Simulation summary

| Compound | Space group | System | Functional | Remark | Substitution energy [eV] |
|---|---|---|---|---|---|
| Ga4N2AsSb | P-4m2, #115 | Te replacing Sb (Te_Sb), 1 in every 4 substituted | HSE06 | doubtful | -0.34 |
| Pt5GaBi | P4/mmm, #123 | Sn replacing Bi (Sn_Bi), 1 in every 4 substituted | PBEsol | - | -1.09 |
| Hf3ZrN2 | C2/m, #12 | F replacing N (F_N) (next to 4 Hf and 2 Zr), 1 in every 12 substituted | r2SCAN+rVV10 | - | 0.26 |
| tetragonal germania | - | Te replacing Ge (Te_Ge), 1 in every 8 substituted | r2SCAN+rVV10 | - | 5.00 |
| hexagonal magnesium diboride | - | Co replacing Mg (Co_Mg), 1 in every 8 substituted | OFR2 | - | 0.55 |
| SrMgIn3 | I-4m2, #119 | Pb replacing In (Pb_In) (5-fold site), 1 in every 15 substituted | r2SCAN+SOC | doubtful: it includes the strain energy of another functional's geometry | 0.25 |
| LaYIn6 | P4/mmm, #123 | Zn replacing In (Zn_In) (next to 8 In, 2 La and 2 Y), 1 in every 24 substituted | r2SCAN+D3(BJ) | - | 0.57 |
| ScSnTe | P4/nmm, #129 | Ti replacing Sc (Ti_Sc), 1 in every 8 substituted | r2SCAN+SOC | - | 1.29 |